Simulation summary

TiFeH2 (Cmmm); DFT (PBE) (remark: doubtful); density of states within about 0.2 eV of the Fermi level: 0.693 states/eV per atom
CuCoAl2 (Fm-3m); DFT (PBE); density of states within about 0.2 eV of the Fermi level: 0.532 states/eV per atom; mean Fermi velocity: 5.406 10⁵ m/s; shear modulus (Hill average): 63.64 GPa; Young's modulus (Hill average): 166.9 GPa; elastic constant C11: 184.8 GPa; elastic constant C12: 129.1 GPa
CsCl-type IrAl; WC (remark: doubtful); density of states within about 0.2 eV of the Fermi level: 0.239 states/eV per atom; mean Fermi velocity: 3.899 10⁵ m/s
Pt₃SSe₅ (R3); DFT-LDA (remark: doubtful); density of states within about 0.2 eV of the Fermi level: 0.228 states/eV per atom
YPt₂Si₂ (P4/nmm); DFT (PBEsol) (remark: doubtful); density of states within about 0.2 eV of the Fermi level: 0.500 states/eV per atom
SnHfSe4 (Cmmm); r2SCAN meta-GGA; density of states within about 0.2 eV of the Fermi level: 0.123 states/eV per atom
CdSnAs₂ (cadmium tin arsenide) (R3̄m); revPBE; density of states within about 0.2 eV of the Fermi level: 0.618 states/eV per atom; mean Fermi velocity: 7.005 10⁵ m/s; shear modulus (Hill average): 24.68 GPa; Young's modulus (Hill average): 65.12 GPa; energy relative to the I-42d structure: 153.7 meV/atom; Poisson's ratio (Hill average): 0.320; vs measured: CdSnAs2 (I-42d): Young's modulus 75.3 GPa
GeSi3C6 (Cm), +2% biaxial strain in the (001) plane, other dimensions held; PBEsol+D3; density of states within about 0.2 eV of the Fermi level: 0.162 states/eV per atom
Fe₂Co₃Ni₃ (P4̄m2), +2.25% biaxial strain in the (001) plane; DFT (PBE); density of states within about 0.2 eV of the Fermi level: 0.698 states/eV per atom; spin polarisation near the Fermi level: -54.37 %; largest spin moment on one atom: 2.892 μB
Sn₅Ge₃ (P4̄3m); DFT (PBE); density of states within about 0.2 eV of the Fermi level: 0.073 states/eV per atom
alpha-tantalum hemicarbide, -1.5% biaxial strain in the (0001) plane; r2SCAN meta-GGA (remark: doubtful: the k-mesh, or the interpolation on it, may be too coarse); density of states within about 0.2 eV of the Fermi level: 0.220 states/eV per atom; mean Fermi velocity: 4.457 10⁵ m/s
PtCuSn₂ (Pnnm), +3% biaxial strain in the (001) plane; DFT-LDA; density of states within about 0.2 eV of the Fermi level: 0.386 states/eV per atom